Computed values

Compound	Space group	Functional	Remark	ΔEf [eV atom⁻¹]
ordered Ti3Te0.5Se1.5	Amm2	rev-vdW-DF2	doubtful: it includes the strain energy of another functional's geometry	-0.8